Computed values

PBEsol+U predicts that TiSiO$_4$ in P-3m1 has an electron band mass of 1.34 m0.
DFT (r2SCAN) gives Sc2AlGa3N6 in Cm (at 1.5 GPa) a calculated min. direct gap of 2.438 eV.
HSE06@PBE predicts that Hf₂SrBaO₆ in P4/mmm (-1% (001) biaxial strain) has a calculated min. direct gap of 5.662 eV.
DFT (r2SCAN) predicts that CoNi2Cu in P-6m2 (remark: doubtful: it includes the strain energy of another functional's geometry) has a heat of formation of 0.0 eV/atom.
PET-OMat-S (machine-learned potential) gives AgCu2Al3 in Fmm2 (+1.6% biaxial strain in the (001) plane, other dimensions held) a total energy per atom referenced to zero strain of 4.853 meV/atom and an average in-plane stress (tensile positive) of 3.064 GPa.
SevenNet-l3i5 (machine-learned potential) predicts that Mg$_2$PBr in P3m1 (biaxially strained by -2.4% in the (0001) plane) has a total energy per atom referenced to zero strain of 10.09 meV/atom and an average in-plane stress (tensile positive) of -2.974 GPa.
DFT (PBE) gives In$_2$Ga$_3$AsN$_4$ in P1 (+0.8% uniaxial deformation along [001]) (remark: doubtful: the gap is so narrow that the bands may be inverted) an electron band mass of 0.04 m0.
HSEsol predicts that LuAl$_3$O$_6$ in R3 (uniaxial ε_[1-100] = +1.6%, ε$_⊥$ = 0) has a calculated min. direct gap of 6.425 eV.